Relaxed structures from a DFT study of interstitial Ag at the Frank partial of interstitial type in Si (Fd-3m)

They can include metastable forms and reference structures, such as a clean host or a free molecule. Learned potentials proposed many of the starting structures, and made any amorphous part.

The defect in the dipole's cell (AgSi624, charge -1), relaxed in r2SCAN:
625
Lattice="20.0514 -20.3168 -0.0005 20.2121 20.3168 -0.0013 0 0 15.3992" pbc="T T T"
Si 25.352 -12.407 0.021
Si 18.633 -9.767 0.019
Si 14.127 -9.119 0.004
Si 20.881 -9.032 0.039
Si 14.144 -6.738 0.043
Si 25.554 6.807 0.036
Si 18.81 9.017 0.038
Si 25.589 9.193 0.001
Si 21.059 9.769 0.016
Si 14.344 12.387 0.02
Si 25.368 -10.067 0.059
Si 27.655 -9.544 0.104
Si 27.653 -7.166 0.12
Si 20.902 -6.686 0.079
Si 29.925 -6.604 0.131
Si 23.177 -6.021 0.1
Si 16.375 -5.883 0.068
Si 23.207 -3.658 0.137
Si 16.39 -3.508 0.119
Si 11.807 -2.802 0.121
Si 18.665 -2.737 0.129
Si 21.038 2.744 0.125
Si 23.309 3.532 0.112
Si 27.817 3.496 0.065
Si 16.458 3.601 0.14
Si 23.332 5.915 0.062
Si 16.503 5.976 0.099
Si 9.779 6.55 0.133
Si 18.782 6.666 0.077
Si 12.045 7.128 0.12
Si 12.045 9.506 0.102
Si 14.329 10.044 0.058
Si 29.942 -4.22 0.171
Si 25.485 -2.98 0.164
Si 18.715 -0.367 0.192
Si 20.988 0.372 0.191
Si 14.172 2.892 0.168
Si 9.757 4.156 0.178
Si 25.413 -0.587 0.281
Si 14.182 0.475 0.282
Ag 29.21 1.608 0.346
Si 11.922 -0.293 0.427
Si 27.704 -0.29 0.483
Si 8.299 -1.337 1.471
Si 31.431 1.366 1.544
Si 6.012 -1.137 1.595
Si 33.707 1.137 1.593
Si 35.85 -1.955 1.747
Si 33.74 -1.126 1.691
Si 5.949 1.123 1.652
Si 3.839 1.951 1.738
Si 37.803 1.98 1.734
Si 22.085 18.348 1.731
Si 19.738 -19.149 1.75
Si 17.547 -15.994 1.837
Si 6.398 -4.765 1.84
Si 8.515 -3.63 1.841
Si 31.186 3.702 1.844
Si 33.304 4.822 1.842
Si 22.136 16.007 1.834
Si 19.937 19.156 1.75
Si 24.112 -16.067 1.869
Si 19.744 -15.208 1.855
Si 26.439 -13.262 1.945
Si 13.078 -13.169 1.87
Si 19.741 -12.877 1.898
Si 15.26 -12.21 1.891
Si 21.978 -12.157 1.92
Si 15.268 -9.853 1.927
Si 10.808 -9.542 1.893
Si 17.496 -9.013 1.948
Si 10.869 -7.174 1.889
Si 33.338 -4.755 1.904
Si 35.63 -4.257 1.871
Si 6.358 4.731 1.898
Si 28.827 7.256 1.893
Si 22.208 9.031 1.945
Si 28.895 9.619 1.896
Si 24.434 9.897 1.926
Si 17.714 12.149 1.919
Si 24.445 12.253 1.886
Si 19.949 12.88 1.896
Si 13.259 13.237 1.949
Si 26.631 13.227 1.865
Si 19.942 15.212 1.853
Si 28.742 -10.459 2.033
Si 21.999 -9.824 1.962
Si 24.277 -9.207 1.987
Si 31.01 -7.528 2.044
Si 24.297 -6.848 2.023
Si 17.516 -6.652 1.99
Si 12.983 -6.008 1.972
Si 19.777 -5.888 2.009
Si 12.978 -3.58 2.037
Si 24.46 2.74 2.037
Si 19.889 3.527 2.047
Si 19.925 5.891 2.006
Si 26.693 6.117 1.995
Si 13.114 6.198 2.048
Si 22.185 6.668 1.987
Si 15.394 6.82 2.021
Si 8.693 7.482 2.043
Si 15.419 9.182 1.986
Si 17.694 9.813 1.96
Si 10.961 10.416 2.032
Si 26.579 -6.242 2.051
Si 26.611 -3.842 2.087
Si 19.811 -3.525 2.05
Si 22.097 -2.805 2.067
Si 15.235 -2.728 2.051
Si 22.12 -0.423 2.124
Si 17.577 0.422 2.125
Si 17.603 2.797 2.067
Si 10.794 3.151 2.137
Si 26.665 3.714 2.086
Si 13.075 3.794 2.084
Si 28.914 -3.293 2.177
Si 15.313 -0.337 2.179
Si 24.382 0.338 2.181
Si 10.881 0.716 2.427
Si 28.815 -0.919 2.512
Si 8.826 -0.068 3.333
Si 30.849 0.044 3.355
Si 5.034 -1.928 3.542
Si 32.533 -1.605 3.605
Si 2.879 -1.16 3.646
Si 36.799 1.17 3.649
Si 7.15 1.593 3.572
Si 34.645 1.949 3.553
Si 20.752 -18.347 3.68
Si 36.843 -1.145 3.671
Si 2.838 1.152 3.662
Si 18.929 18.352 3.682
Si 20.821 -16.005 3.775
Si 23.04 -15.271 3.797
Si 16.455 -15.223 3.769
Si 23.071 -12.959 3.842
Si 16.419 -12.899 3.811
Si 18.634 -12.1 3.828
Si 11.952 -10.213 3.816
Si 7.591 -7.688 3.8
Si 9.719 -6.524 3.804
Si 5.191 -4.216 3.755
Si 9.741 -4.14 3.79
Si 32.252 -3.897 3.824
Si 7.443 3.876 3.82
Si 29.949 4.186 3.787
Si 34.496 4.242 3.756
Si 29.981 6.573 3.795
Si 32.108 7.741 3.795
Si 27.751 10.27 3.822
Si 21.062 12.11 3.825
Si 23.275 12.922 3.807
Si 16.622 12.95 3.842
Si 23.234 15.243 3.765
Si 16.65 15.265 3.799
Si 18.864 16.009 3.774
Si 25.352 -12.408 3.872
Si 25.369 -10.067 3.91
Si 18.641 -9.759 3.869
Si 14.108 -9.148 3.854
Si 20.891 -9.019 3.89
Si 14.135 -6.758 3.893
Si 20.918 -6.668 3.93
Si 23.197 -5.988 3.95
Si 16.367 -5.893 3.918
Si 27.897 2.816 3.936
Si 23.336 5.91 3.915
Si 16.503 5.976 3.95
Si 18.782 6.665 3.928
Si 25.552 6.834 3.913
Si 18.809 9.017 3.888
Si 25.589 9.215 3.865
Si 21.057 9.769 3.866
Si 14.329 10.043 3.91
Si 14.345 12.385 3.875
Si 27.655 -9.544 3.955
Si 27.656 -7.167 3.973
Si 29.932 -6.624 3.999
Si 23.24 -3.612 3.989
Si 16.385 -3.515 3.969
Si 25.526 -2.912 4.017
Si 11.808 -2.801 3.971
Si 18.662 -2.741 3.979
Si 18.713 -0.37 4.043
Si 20.986 0.37 4.042
Si 21.04 2.744 3.976
Si 14.172 2.891 4.018
Si 23.316 3.524 3.962
Si 16.458 3.601 3.99
Si 9.757 4.156 4.027
Si 9.779 6.55 3.983
Si 12.045 7.128 3.97
Si 12.046 9.506 3.955
Si 29.953 -4.249 4.06
Si 25.513 -0.489 4.126
Si 14.182 0.474 4.132
Si 11.922 -0.292 4.277
Si 27.774 0.27 4.264
Si 8.299 -1.336 5.321
Si 31.377 1.341 5.332
Si 6.012 -1.136 5.444
Si 33.737 -1.119 5.526
Si 5.949 1.124 5.502
Si 33.666 1.144 5.452
Si 19.738 -19.148 5.601
Si 35.845 -1.952 5.596
Si 3.838 1.951 5.588
Si 37.803 1.981 5.585
Si 22.085 18.351 5.581
Si 19.937 19.158 5.603
Si 24.112 -16.067 5.719
Si 17.548 -15.993 5.688
Si 19.745 -15.206 5.705
Si 13.062 -13.199 5.716
Si 19.745 -12.874 5.749
Si 15.247 -12.225 5.738
Si 10.807 -9.557 5.74
Si 10.867 -7.183 5.737
Si 6.396 -4.763 5.691
Si 35.631 -4.254 5.722
Si 8.514 -3.629 5.691
Si 31.169 3.646 5.686
Si 6.358 4.731 5.748
Si 33.285 4.788 5.688
Si 28.833 7.22 5.732
Si 28.899 9.596 5.739
Si 24.44 12.259 5.742
Si 19.948 12.881 5.746
Si 26.627 13.23 5.717
Si 19.942 15.213 5.703
Si 22.134 16.011 5.682
Si 26.44 -13.263 5.795
Si 21.981 -12.152 5.77
Si 15.261 -9.866 5.775
Si 22.005 -9.817 5.812
Si 24.282 -9.196 5.836
Si 17.492 -9.018 5.797
Si 17.515 -6.656 5.838
Si 12.981 -6.016 5.821
Si 33.337 -4.745 5.752
Si 26.723 6.04 5.81
Si 22.186 6.665 5.836
Si 22.207 9.03 5.795
Si 15.419 9.181 5.836
Si 17.693 9.813 5.81
Si 24.429 9.905 5.782
Si 17.715 12.148 5.769
Si 13.258 13.244 5.799
Si 28.743 -10.459 5.883
Si 31.012 -7.534 5.905
Si 24.307 -6.833 5.871
Si 26.589 -6.22 5.897
Si 19.778 -5.888 5.858
Si 26.624 -3.812 5.932
Si 12.976 -3.584 5.886
Si 19.813 -3.525 5.899
Si 22.1 -2.799 5.916
Si 15.233 -2.731 5.901
Si 24.473 2.735 5.89
Si 17.603 2.795 5.917
Si 19.89 3.525 5.898
Si 26.728 3.595 5.864
Si 13.074 3.791 5.933
Si 19.924 5.89 5.856
Si 13.114 6.195 5.897
Si 15.394 6.819 5.871
Si 8.694 7.482 5.893
Si 10.963 10.412 5.889
Si 28.904 -3.175 5.984
Si 22.126 -0.422 5.972
Si 15.311 -0.339 6.029
Si 24.39 0.338 6.024
Si 17.576 0.42 5.975
Si 10.794 3.15 5.987
Si 28.811 -0.727 6.277
Si 10.881 0.716 6.277
Si 8.826 -0.067 7.183
Si 30.855 0.071 7.195
Si 5.035 -1.924 7.392
Si 32.53 -1.592 7.442
Si 7.149 1.593 7.421
Si 34.64 1.941 7.4
Si 20.75 -18.345 7.531
Si 2.879 -1.16 7.497
Si 36.838 -1.144 7.52
Si 2.837 1.152 7.513
Si 36.796 1.17 7.499
Si 18.925 18.352 7.533
Si 20.822 -16.003 7.625
Si 23.041 -15.269 7.647
Si 16.449 -15.225 7.617
Si 5.189 -4.212 7.605
Si 9.738 -4.145 7.638
Si 29.949 4.17 7.635
Si 34.49 4.233 7.605
Si 29.98 6.561 7.647
Si 32.107 7.733 7.644
Si 27.8 12.615 7.644
Si 16.651 15.266 7.649
Si 23.23 15.253 7.614
Si 18.865 16.009 7.625
Si 23.073 -12.956 7.691
Si 16.414 -12.902 7.659
Si 25.354 -12.403 7.72
Si 18.631 -12.101 7.676
Si 11.952 -10.22 7.666
Si 18.64 -9.76 7.718
Si 14.108 -9.152 7.703
Si 20.891 -9.017 7.739
Si 14.134 -6.76 7.742
Si 9.717 -6.533 7.651
Si 32.25 -3.882 7.67
Si 7.443 3.875 7.67
Si 25.572 6.779 7.735
Si 18.807 9.016 7.738
Si 25.593 9.177 7.699
Si 21.055 9.769 7.715
Si 27.75 10.251 7.664
Si 21.06 12.111 7.674
Si 14.345 12.388 7.722
Si 23.268 12.935 7.655
Si 16.623 12.951 7.692
Si 25.372 -10.061 7.758
Si 27.658 -9.536 7.803
Si 27.657 -7.155 7.818
Si 20.919 -6.667 7.779
Si 29.922 -6.577 7.831
Si 23.199 -5.984 7.799
Si 16.368 -5.895 7.767
Si 23.243 -3.608 7.838
Si 16.386 -3.516 7.818
Si 11.806 -2.806 7.82
Si 18.663 -2.741 7.828
Si 21.044 2.743 7.825
Si 27.889 2.817 7.81
Si 23.322 3.521 7.812
Si 16.457 3.599 7.839
Si 23.339 5.904 7.762
Si 16.502 5.974 7.799
Si 9.779 6.548 7.832
Si 18.78 6.665 7.777
Si 12.047 7.121 7.82
Si 12.049 9.496 7.804
Si 14.329 10.044 7.759
Si 29.938 -4.176 7.876
Si 25.529 -2.902 7.866
Si 18.715 -0.37 7.892
Si 20.989 0.37 7.89
Si 14.171 2.89 7.868
Si 9.757 4.154 7.877
Si 25.516 -0.481 7.978
Si 14.181 0.472 7.981
Si 11.92 -0.295 8.127
Si 27.772 0.29 8.128
Si 8.299 -1.336 9.169
Si 31.375 1.354 9.176
Si 6.012 -1.136 9.295
Si 33.662 1.148 9.304
Si 35.834 -1.949 9.444
Si 33.723 -1.115 9.376
Si 5.949 1.124 9.352
Si 3.838 1.951 9.438
Si 37.8 1.98 9.436
Si 22.085 18.351 9.433
Si 19.735 -19.148 9.452
Si 17.546 -15.993 9.536
Si 6.396 -4.762 9.537
Si 8.514 -3.629 9.539
Si 31.171 3.653 9.539
Si 33.288 4.79 9.54
Si 22.135 16.011 9.536
Si 19.937 19.158 9.452
Si 24.112 -16.067 9.569
Si 19.743 -15.206 9.554
Si 26.44 -13.263 9.644
Si 13.063 -13.198 9.566
Si 19.744 -12.875 9.596
Si 15.248 -12.224 9.587
Si 21.981 -12.152 9.618
Si 15.262 -9.865 9.625
Si 10.807 -9.559 9.59
Si 17.492 -9.018 9.646
Si 10.867 -7.185 9.585
Si 33.335 -4.742 9.596
Si 35.629 -4.252 9.568
Si 6.358 4.731 9.598
Si 28.833 7.217 9.584
Si 22.206 9.031 9.641
Si 28.897 9.594 9.587
Si 24.427 9.908 9.607
Si 17.715 12.149 9.62
Si 24.44 12.261 9.576
Si 19.948 12.881 9.596
Si 13.257 13.247 9.644
Si 26.628 13.23 9.561
Si 19.942 15.213 9.554
Si 28.742 -10.458 9.73
Si 22.005 -9.817 9.66
Si 24.282 -9.196 9.684
Si 31.01 -7.53 9.727
Si 24.306 -6.833 9.72
Si 17.515 -6.656 9.688
Si 26.588 -6.22 9.746
Si 12.98 -6.017 9.67
Si 19.778 -5.888 9.706
Si 12.975 -3.585 9.735
Si 19.813 -3.525 9.749
Si 24.47 2.733 9.748
Si 19.889 3.525 9.745
Si 26.726 3.594 9.733
Si 19.923 5.889 9.703
Si 26.724 6.041 9.667
Si 13.114 6.194 9.749
Si 22.184 6.665 9.681
Si 15.394 6.819 9.721
Si 8.694 7.482 9.741
Si 15.419 9.181 9.685
Si 17.693 9.813 9.66
Si 10.962 10.414 9.724
Si 26.623 -3.813 9.78
Si 28.902 -3.17 9.836
Si 22.1 -2.8 9.767
Si 15.233 -2.731 9.75
Si 22.125 -0.423 9.823
Si 17.576 0.42 9.824
Si 17.602 2.795 9.766
Si 10.794 3.15 9.837
Si 13.074 3.791 9.784
Si 15.311 -0.339 9.878
Si 24.389 0.336 9.877
Si 28.801 -0.723 10.138
Si 10.88 0.716 10.127
Si 8.826 -0.068 11.033
Si 30.848 0.085 11.038
Si 5.035 -1.928 11.242
Si 32.513 -1.592 11.292
Si 2.88 -1.16 11.347
Si 36.791 1.171 11.35
Si 7.15 1.593 11.272
Si 34.635 1.946 11.252
Si 20.752 -18.347 11.379
Si 36.837 -1.144 11.365
Si 2.839 1.152 11.363
Si 18.924 18.353 11.381
Si 20.821 -16.005 11.474
Si 23.039 -15.271 11.496
Si 16.451 -15.224 11.467
Si 23.07 -12.959 11.54
Si 16.418 -12.9 11.507
Si 18.633 -12.101 11.525
Si 11.951 -10.216 11.517
Si 7.591 -7.689 11.49
Si 9.719 -6.524 11.498
Si 5.192 -4.216 11.455
Si 9.74 -4.14 11.486
Si 32.249 -3.888 11.517
Si 7.443 3.876 11.52
Si 29.951 4.176 11.49
Si 34.492 4.239 11.458
Si 29.983 6.569 11.502
Si 32.109 7.737 11.495
Si 25.585 9.219 11.529
Si 27.75 10.269 11.505
Si 21.063 12.11 11.524
Si 23.275 12.922 11.504
Si 16.622 12.952 11.541
Si 23.234 15.243 11.464
Si 16.648 15.267 11.497
Si 18.863 16.009 11.474
Si 25.352 -12.408 11.569
Si 25.367 -10.068 11.606
Si 18.64 -9.76 11.567
Si 14.108 -9.15 11.553
Si 20.89 -9.02 11.588
Si 14.134 -6.759 11.592
Si 20.916 -6.669 11.628
Si 23.196 -5.989 11.648
Si 16.367 -5.894 11.616
Si 23.333 5.911 11.609
Si 16.503 5.975 11.649
Si 18.782 6.665 11.626
Si 25.546 6.841 11.552
Si 18.809 9.016 11.587
Si 21.057 9.769 11.564
Si 14.329 10.044 11.607
Si 14.344 12.387 11.568
Si 27.654 -9.545 11.65
Si 27.652 -7.168 11.664
Si 29.926 -6.618 11.661
Si 29.946 -4.242 11.689
Si 23.239 -3.614 11.688
Si 16.385 -3.516 11.667
Si 25.525 -2.916 11.717
Si 11.807 -2.802 11.669
Si 18.661 -2.742 11.677
Si 18.713 -0.37 11.741
Si 20.986 0.369 11.74
Si 21.038 2.743 11.674
Si 27.892 2.813 11.678
Si 14.172 2.891 11.718
Si 23.311 3.525 11.66
Si 16.458 3.601 11.688
Si 9.757 4.156 11.727
Si 9.779 6.55 11.682
Si 12.045 7.128 11.669
Si 12.045 9.507 11.65
Si 25.509 -0.493 11.83
Si 14.182 0.474 11.831
Si 11.922 -0.293 11.976
Si 27.762 0.262 12.007
Si 8.3 -1.337 13.02
Si 31.361 1.359 13.031
Si 6.012 -1.137 13.145
Si 33.726 -1.115 13.215
Si 5.95 1.123 13.202
Si 33.653 1.15 13.154
Si 19.739 -19.149 13.3
Si 35.837 -1.948 13.29
Si 3.839 1.951 13.288
Si 37.804 1.98 13.282
Si 22.085 18.348 13.281
Si 19.937 19.156 13.3
Si 24.112 -16.067 13.418
Si 17.547 -15.994 13.386
Si 19.744 -15.208 13.403
Si 13.072 -13.182 13.415
Si 19.741 -12.878 13.446
Si 15.255 -12.217 13.435
Si 10.807 -9.543 13.439
Si 10.867 -7.174 13.434
Si 6.398 -4.765 13.389
Si 33.336 -4.751 13.441
Si 35.628 -4.251 13.418
Si 8.516 -3.63 13.39
Si 31.168 3.682 13.403
Si 6.358 4.731 13.448
Si 33.291 4.804 13.391
Si 28.831 7.254 13.425
Si 28.892 9.617 13.432
Si 24.445 12.253 13.434
Si 19.949 12.88 13.446
Si 26.631 13.226 13.413
Si 19.942 15.212 13.403
Si 22.136 16.007 13.384
Si 26.439 -13.262 13.494
Si 21.978 -12.158 13.468
Si 15.265 -9.858 13.474
Si 21.999 -9.825 13.51
Si 24.276 -9.209 13.533
Si 17.495 -9.016 13.495
Si 17.515 -6.654 13.537
Si 12.982 -6.01 13.52
Si 26.652 3.74 13.474
Si 26.686 6.132 13.473
Si 22.184 6.669 13.531
Si 22.208 9.032 13.492
Si 15.419 9.182 13.534
Si 17.694 9.813 13.509
Si 24.434 9.897 13.468
Si 17.715 12.149 13.468
Si 13.257 13.24 13.492
Si 28.741 -10.458 13.58
Si 31.008 -7.524 13.585
Si 24.294 -6.851 13.569
Si 26.576 -6.246 13.594
Si 19.777 -5.89 13.556
Si 26.612 -3.849 13.625
Si 12.977 -3.581 13.584
Si 19.81 -3.525 13.598
Si 28.915 -3.292 13.634
Si 22.095 -2.806 13.615
Si 15.235 -2.729 13.6
Si 24.459 2.745 13.596
Si 17.602 2.797 13.616
Si 19.888 3.526 13.595
Si 13.075 3.794 13.633
Si 19.924 5.89 13.554
Si 13.114 6.198 13.597
Si 15.394 6.82 13.571
Si 8.693 7.482 13.591
Si 10.96 10.419 13.579
Si 22.121 -0.425 13.672
Si 15.312 -0.337 13.728
Si 24.384 0.335 13.722
Si 17.577 0.421 13.674
Si 10.794 3.15 13.687
Si 28.819 -0.911 13.936
Si 10.881 0.716 13.977
Si 30.873 -0.047 14.811
Si 8.827 -0.068 14.883
Si 5.035 -1.928 15.092
Si 7.15 1.593 15.121
Si 34.647 1.955 15.086
Si 20.752 -18.347 15.229
Si 32.574 -1.636 15.157
Si 2.88 -1.162 15.196
Si 36.835 -1.144 15.215
Si 2.839 1.151 15.212
Si 36.799 1.171 15.196
Si 18.923 18.353 15.229
Si 20.821 -16.005 15.324
Si 23.04 -15.271 15.346
Si 16.453 -15.224 15.317
Si 7.592 -7.696 15.345
Si 5.192 -4.216 15.304
Si 9.742 -4.142 15.338
Si 34.493 4.245 15.306
Si 30.008 4.397 15.34
Si 32.159 7.822 15.344
Si 23.234 15.243 15.314
Si 16.649 15.266 15.346
Si 18.864 16.009 15.323
Si 23.07 -12.958 15.391
Si 16.415 -12.901 15.358
Si 18.629 -12.106 15.376
Si 11.977 -10.158 15.366
Si 9.719 -6.527 15.352
Si 32.252 -3.918 15.371
Si 7.443 3.876 15.369
Si 30.044 6.737 15.352
Si 27.748 10.26 15.365
Si 21.063 12.11 15.374
Si 23.276 12.922 15.356
Si 16.622 12.951 15.39
